{"compound": "Pt3PdGeSi3", "space_group": "Pm", "system": "at 16 GPa", "method": "r²SCAN", "density of states within about 0.2 eV of the Fermi level [states/eV per atom]": 0.215}
{"compound": "NiCoTiSi6", "space_group": "P3m1", "method": "r²SCAN", "density of states within about 0.2 eV of the Fermi level [states/eV per atom]": 0.226}
{"compound": "AlCuCoTi", "space_group": "P4mm", "system": "ε = +1% along [100], all other strain components zero", "method": "PBEsol", "density of states within about 0.2 eV of the Fermi level [states/eV per atom]": 0.715, "mean Fermi velocity [10⁵ m/s]": 2.991, "energy relative to the unstrained cell [meV/atom]": 0.929, "uniaxial stress, positive in tension [GPa]": 2.313}
{"compound": "Al2Ag2Li", "space_group": "P4/nmm", "method": "r²SCAN", "remark": "doubtful", "density of states within about 0.2 eV of the Fermi level [states/eV per atom]": 0.384}